Computed values

crystal  space group  system  method  surface energy per unit area [J/m^2]
HfNiP  P63/mmc  (11-20) surface, 3.7 Å thick  PET-OMat-S (machine-learned potential)  1.9